Formula	Space group	System	Theory	Remark	Result
GaTi4N3	P63/mmc	(10-10) surface	r2SCAN	on (10−10), with the saddle 0.05 eV below the gas	dissociative adsorption barrier of gas-phase H₂ (r2SCAN) 0 eV
Zn3TeSe2	Cc	(010) surface	r2SCAN	on (010), next to Se and Zn	dissociative adsorption barrier of gas-phase H₂ (r2SCAN) 1.225 eV; r2SCAN dissociative adsorption energy of H₂ (adjacent fragments) 1.05 eV; transition-state energy E_TS for dissociative adsorption of H₂ (r²SCAN) 1.23 eV
(010) monoclinic Cu₂GeS₃ surface	-	-	r2SCAN	on (010), next to Ge and S	dissociative adsorption barrier of gas-phase H₂ (r2SCAN) 0.937 eV; r2SCAN dissociative adsorption energy of H₂ (adjacent fragments) -0.34 eV; transition-state energy E_TS for dissociative adsorption of H₂ (r²SCAN) 0.94 eV
Y5AgTe4	I4/m	(001) surface	r2SCAN	on (001), next to Ag and Y	dissociative adsorption barrier of gas-phase H₂ (r2SCAN) 0.139 eV; ΔE‡_diss(H₂*, r²SCAN) 0.36 eV; transition-state energy E_TS for dissociative adsorption of H₂ (r²SCAN) 0.14 eV; r2SCAN dissociative adsorption energy of H₂ (adjacent fragments) -1.16 eV